DFT results

BaY2O4 (Fd-3m)
functional: LAK
remark: doubtful: it includes the strain energy of another functional's geometry
formation energy per atom: -3.62 eV per atom

plattnerite (PbO$_2$), ε$_{biax}$ = +2.4% in the (100) plane
functional: vdW-DF3-opt1
lowest optical phonon frequency at Γ (imaginary shown as negative): 80.66 cm-1

PtTiS$_2$Se$_2$ (P3m1), uniaxially strained by -1% along [1-100]
functional: r2SCAN+D3(BJ)
remark: without LO-TO splitting
highest optical phonon frequency at Γ: 350 cm-1

In2PAs (R3m), +1% biaxial strain in the (0001) plane
functional: r²SCAN
cell length a: 4.290 Å
length of lattice vector c: 41.39 Å
volumetric mass density: 5.068 g/cm^3
mean NN distance: 2.595 Å
shortest In–neighbor distance in the first coordination shell: 2.562 Å
largest In–ligand distance in the first coordination shell: 2.644 Å